Calculated properties

When Fe2Cu4Al5In3 (C2) is calculated with r2SCAN, the near-Fermi-level density of states (DOS, window half-width ≈ 0.4 eV) is 0.323 states/eV per atom, the spin polarisation near the Fermi level is -29.59 % and the maximum site-projected spin moment is 1.714 Bohr magnetons.
When tetragonal RuAg7 (I4/mmm, no. 139) is calculated with vdW-DF2, the near-Fermi-level density of states (DOS, window half-width ≈ 0.4 eV) is 0.652 states/eV per atom and the maximum site-projected spin moment is 0.835 Bohr magnetons.
We ran MS-B86bl on monoclinic Ti2Si2O7 (C2/m, no. 12) (+2.25% uniaxial deformation along [010], cell otherwise fixed) and found that its near-Fermi-level density of states (DOS, window half-width ≈ 0.4 eV) is 0.294 states/eV per atom, its spin polarisation near the Fermi level is 99.82 % and its maximum site-projected spin moment is 0.904 Bohr magnetons.
When tetragonal Zr4Ir4FeCoNi2Al4 (I-42m, no. 121) ((001)-plane biaxial strain: +4.5%, cell clamped out of plane) is calculated with PBEsol, the near-Fermi-level density of states (DOS, window half-width ≈ 0.4 eV) is 0.583 states/eV per atom, the spin polarisation near the Fermi level is 14.69 %, the strain energy per atom is 68.40 meV/atom and the average in-plane stress (tensile positive) is 15.11 GPa.
We ran rev-vdW-DF2 on orthorhombic NbWC2 (Pmm2, no. 25) ([100] axis strained uniaxially by +3%) and found that its near-Fermi-level density of states (DOS, window half-width ≈ 0.4 eV) is 0.548 states/eV per atom.
We ran r2SCAN on orthorhombic MnMoAs2 (Pmn2_1, no. 31) (90° spin-spiral state) and found that its near-Fermi-level density of states (DOS, window half-width ≈ 0.4 eV) is 0.604 states/eV per atom and its maximum site-projected spin moment is 3.405 Bohr magnetons.
When monoclinic Cu2ZnSnS3Se (Cc, no. 9) is calculated with v2-sregTM, the near-Fermi-level density of states (DOS, window half-width ≈ 0.4 eV) is 0.296 states/eV per atom.
We ran rSCAN on cubic silicon diphosphide (SiP2) (Pa-3, no. 205) (fixed GeP2 cell) and found that its near-Fermi-level density of states (DOS, window half-width ≈ 0.4 eV) is 0.132 states/eV per atom.